DFT results

compound & space group & case & theory & remark & result \\
\hline
platinum digermanide (PtGe$_{2}$) & Fm-3m & - & SevenNet-l3i5 (machine-learned potential) & - & highest Gamma-point phonon wavenumber of the calculated cell 181.9 1/cm \\
ordered LaAs$_{0.5}$Sb$_{0.5}$ & P4/mmm & - & r²SCAN & - & electronic DOS in a window of about ±0.2 eV centered on the Fermi energy 0.054 states/eV per atom \\
TaNbSi4 & Cm & - & MS2 & - & electronic DOS in a window of about ±0.2 eV centered on the Fermi energy 0.552 states/eV per atom \\
Br1 H1 I1 Lu1 & P6$_{3}$mc & - & PET-MAD-S 1.6+D3(BJ) (machine-learned potential) & - & shear modulus (VRH average) 21.15 GPa; polycrystalline Young's modulus (Hill) 51.93 GPa; c$_{11}$ 107.8 GPa; c$_{12}$ 25.79 GPa; c$_{13}$ 6.55 GPa; c$_{33}$ 37.06 GPa \\
B8As7P & P3m1 & - & DFT-LDA & doubtful: it includes the strain energy of another functional's geometry & E$_{mix}$ (ref. BP and BAs, both P63mc) 5.645 meV atom⁻¹ \\
Ba4 Co1 Fe1 O6 & C2/m & - & CHGNet 0.3.0 (machine-learned potential) & - & V/N 18.2 Å^3/atom \\
C1 Ta1 Zr1 & C2/m & - & DFT-LDA & - & electronic DOS in a window of about ±0.2 eV centered on the Fermi energy 0.590 states/eV per atom \\
Ba1 Pd2 Sn2 & C2/m & +1.6% [100] uniaxial strain & GGA-PBEsol & - & lowest optical phonon frequency at Γ (imaginary shown as negative) 55.82 1/cm \\
In2 La2 O2 S1 Se3 & Pmc2$_{1}$ & - & GGA-PBEsol & - & direction-averaged hole mass m$_{h}$ (harmonic mean) 1.451 mₑ \\
B3 C1 Pt8 & P422 & at the lattice parameters of Fe$_{8}$B$_{3}$C & SCAN & - & electronic DOS in a window of about ±0.4 eV centered on the Fermi energy 0.356 states/eV per atom \\
K1 Li1 O2 Zn1 & P3m1 & - & r²SCAN & - & effective mass of electrons 0.34 mₑ \\
Bi2 Ge1 Se4 & R3m & - & HSE & - & calculated band-gap energy 0.43 eV \\
C49 TiSi2 & Cmcm & +4.5% uniaxial strain along [001] & r²SCAN & - & lowest optical phonon frequency at Γ (imaginary shown as negative) 188.6 1/cm \\
PbGeS2Se2 & C2/m & - & vdW-DF2 & - & formation enthalpy -0.21 eV per atom \\
As1 Ni5 Si1 & P4/mmm & - & r²SCAN & without LO-TO splitting & highest optical phonon frequency at Γ 329 1/cm \\
Al1 Fe1 O3 & Amm2 & - & HSE & not the ground state; doubtful & shear modulus (VRH average) 49.52 GPa; polycrystalline Young's modulus (Hill) 135.4 GPa; isotropic Poisson ratio (VRH) 0.367; longitudinal wave speed c$_{L}$ in a polycrystal 7.651 km/s; polycrystalline shear wave velocity 3.503 km/s; Debye temperature (elastic) 532.3 K \\